DFT results

[DFT (PBEsol)] L12 Pt3Zn: average DOS within approximately ±0.2 eV of the Fermi level = 0.846 states/eV per atom, average band velocity magnitude at EF = 4.496 10⁵ m/s
[r2SCAN meta-GGA] Na4FeB2O6 (Pnnm): net magnetic moment μ = 0.3 μB/atom
[DFT (PBEsol)] Ba2ZrHfO6 (Fm-3m): calculated energy band gap = 3.3 eV
[PET-OMat-S (machine-learned potential)] Mg2AlVO6 (Cc): mean atomic volume = 12 Å³ per atom